Simulation summary

Q: What does r²SCAN give for AgAuNb2Se4 (space group P-3m1)?
A: The Ag 4d partial density of states at the Fermi level per eV per Ag atom is 0.010, the Au 5d partial density of states at the Fermi level per eV per Au atom is 0.014, the Nb 4d partial density of states at the Fermi level per eV per Nb atom is 0.34 and the Se 4p partial density of states at the Fermi level per eV per Se atom is 0.033.

Q: What does r²SCAN give for ZrTiGa (space group P4/nmm)?
A: The Zr 4d partial density of states at the Fermi level per eV per Zr atom is 0.99, the Ti 3d partial density of states at the Fermi level per eV per Ti atom is 0.69, the Ga 4s partial density of states at the Fermi level per eV per Ga atom is 0.007 and the Ga 4p partial density of states at the Fermi level per eV per Ga atom is 0.20.

Q: What does r²SCAN+rVV10 give for Ni₂CrSe₆ (space group C2/m)?
A: The Ni 3d partial density of states at the Fermi level per eV per Ni atom is 0.10, the Cr 3d partial density of states at the Fermi level per eV per Cr atom is 0.22 and the Se 4p partial density of states at the Fermi level per eV per Se atom is 0.38.

Q: What does r²SCAN give for La₆ScMg₅ (space group Cmmm)?
A: The La 5d partial density of states at the Fermi level per eV per La atom is 1.47, the La 4f partial density of states at the Fermi level per eV per La atom is 0.12 and the Sc 3d partial density of states at the Fermi level per eV per Sc atom is 0.88.

Task: estimate the r²SCAN result for Li12Mg3Si4 (space group I-43d).
Answer: Si 3p partial density of states at the Fermi level per eV per Si atom 0.094

Q: What does r²SCAN give for Hf6C2ON3 (space group C2/m)?
A: The Hf 5d partial density of states at the Fermi level per eV per Hf atom is 0.34, the C 2p partial density of states at the Fermi level per eV per C atom is 0.062, the O 2p partial density of states at the Fermi level per eV per O atom is 0.059 and the N 2p partial density of states at the Fermi level per eV per N atom is 0.069.

Q: What does r²SCAN+rVV10 give for La₂PdAs (space group Cmcm)?
A: The La 5d partial density of states at the Fermi level per eV per La atom is 0.99, the La 4f partial density of states at the Fermi level per eV per La atom is 0.066, the Pd 4d partial density of states at the Fermi level per eV per Pd atom is 0.11, the As 4s partial density of states at the Fermi level per eV per As atom is 0.006 and the As 4p partial density of states at the Fermi level per eV per As atom is 0.064.

Q: What does r²SCAN+U give for CuRu₂O₆ (space group C2)?
A: The Cu 3d partial density of states at the Fermi level per eV per Cu atom is 0.099, the Ru 4d partial density of states at the Fermi level per eV per Ru atom is 0.28 and the O 2p partial density of states at the Fermi level per eV per O atom is 0.13.

Task: estimate the r²SCAN result for Hf₆NbIr₅ (space group Cmmm).
Answer: Hf 5d partial density of states at the Fermi level per eV per Hf atom 0.33, Nb 4d partial density of states at the Fermi level per eV per Nb atom 0.47 and Ir 5d partial density of states at the Fermi level per eV per Ir atom 0.51

Q: What does r²SCAN give for Hf₃Zr₃TiN₈ (space group R3̄m)?
A: The Hf 5d partial density of states at the Fermi level per eV per Hf atom is 0.27, the Zr 4d partial density of states at the Fermi level per eV per Zr atom is 0.50, the Ti 3d partial density of states at the Fermi level per eV per Ti atom is 0.63 and the N 2p partial density of states at the Fermi level per eV per N atom is 0.091.

Task: estimate the r²SCAN result for Y₁₀In₃Te₃ (space group P6̄2m).
Answer: Y 4d partial density of states at the Fermi level per eV per Y atom 0.62, In 5s partial density of states at the Fermi level per eV per In atom 0.005, In 5p partial density of states at the Fermi level per eV per In atom 0.14, Te 5s partial density of states at the Fermi level per eV per Te atom 0.007 and Te 5p partial density of states at the Fermi level per eV per Te atom 0.038

Q: What does r²SCAN give for ScZn₂In (space group P4/mmm)?
A: The Sc 3d partial density of states at the Fermi level per eV per Sc atom is 1.33, the Zn 3d partial density of states at the Fermi level per eV per Zn atom is 0.015, the In 5s partial density of states at the Fermi level per eV per In atom is 0.019 and the In 5p partial density of states at the Fermi level per eV per In atom is 0.45.

Q: What does r²SCAN give for Y₆Ag₅Sb (space group Immm)?
A: The Y 4d partial density of states at the Fermi level per eV per Y atom is 1.02, the Ag 4d partial density of states at the Fermi level per eV per Ag atom is 0.066, the Sb 5s partial density of states at the Fermi level per eV per Sb atom is 0.013 and the Sb 5p partial density of states at the Fermi level per eV per Sb atom is 0.22.

Q: What does r²SCAN give for YbIrGe (space group Pnma)?
A: The Yb 5d partial density of states at the Fermi level per eV per Yb atom is 0.33, the Yb 4f partial density of states at the Fermi level per eV per Yb atom is 3.60, the Ir 5d partial density of states at the Fermi level per eV per Ir atom is 0.39, the Ge 4s partial density of states at the Fermi level per eV per Ge atom is 0.023 and the Ge 4p partial density of states at the Fermi level per eV per Ge atom is 0.30.

Task: estimate the r²SCAN result for Cu₂GaSe₂S (space group Cc).
Answer: Cu 3d partial density of states at the Fermi level per eV per Cu atom 0.59, Ga 4s partial density of states at the Fermi level per eV per Ga atom 0.010, Ga 4p partial density of states at the Fermi level per eV per Ga atom 0.043, Se 4p partial density of states at the Fermi level per eV per Se atom 0.50 and S 3p partial density of states at the Fermi level per eV per S atom 0.53

Q: What does r²SCAN give for TiNb2AuN (space group P4/mmm)?
A: The Ti 3d partial density of states at the Fermi level per eV per Ti atom is 0.65, the Nb 4d partial density of states at the Fermi level per eV per Nb atom is 0.76, the Au 5d partial density of states at the Fermi level per eV per Au atom is 0.10 and the N 2p partial density of states at the Fermi level per eV per N atom is 0.056.

Task: estimate the r²SCAN result for CmCu₂P₂ (space group P3̄m1).
Answer: Cm 6d partial density of states at the Fermi level per eV per Cm atom 0.32, Cm 5f partial density of states at the Fermi level per eV per Cm atom 0.18, Cu 3d partial density of states at the Fermi level per eV per Cu atom 0.31 and P 3p partial density of states at the Fermi level per eV per P atom 0.56

Task: estimate the r²SCAN result for HfNbMn₄ (space group F4̄3m).
Answer: Hf 5d partial density of states at the Fermi level per eV per Hf atom 0.48, Nb 4d partial density of states at the Fermi level per eV per Nb atom 0.62 and Mn 3d partial density of states at the Fermi level per eV per Mn atom 0.37

Q: What does r²SCAN give for Ca₃LaAl₈ (space group P3m1)?
A: The Ca 3d partial density of states at the Fermi level per eV per Ca atom is 0.44, the La 5d partial density of states at the Fermi level per eV per La atom is 0.80, the La 4f partial density of states at the Fermi level per eV per La atom is 0.087 and the Al 3p partial density of states at the Fermi level per eV per Al atom is 0.33.

Task: estimate the r²SCAN result for W₈Mo₂Fe (space group C2/m).
Answer: W 5d partial density of states at the Fermi level per eV per W atom 0.33, Mo 4d partial density of states at the Fermi level per eV per Mo atom 0.38 and Fe 3d partial density of states at the Fermi level per eV per Fe atom 0.41

Q: What does r²SCAN give for Ba4Ga5 (space group P63/mmc)?
A: The Ba 5d partial density of states at the Fermi level per eV per Ba atom is 0.58, the Ga 4s partial density of states at the Fermi level per eV per Ga atom is 0.026 and the Ga 4p partial density of states at the Fermi level per eV per Ga atom is 0.27.

Task: estimate the r²SCAN result for Mo₂C (space group P3̄m1).
Answer: Mo 4d partial density of states at the Fermi level per eV per Mo atom 0.63 and C 2p partial density of states at the Fermi level per eV per C atom 0.061

Task: estimate the r²SCAN result for Y₂Pd₄Au₃ (space group C2/m).
Answer: Y 4d partial density of states at the Fermi level per eV per Y atom 0.48, Pd 4d partial density of states at the Fermi level per eV per Pd atom 0.15 and Au 5d partial density of states at the Fermi level per eV per Au atom 0.064

Q: What does r²SCAN give for Ca₄CuIn₃ (space group P4/mmm)?
A: The Ca 3d partial density of states at the Fermi level per eV per Ca atom is 0.42, the Cu 3d partial density of states at the Fermi level per eV per Cu atom is 0.077, the In 5s partial density of states at the Fermi level per eV per In atom is 0.039 and the In 5p partial density of states at the Fermi level per eV per In atom is 0.53.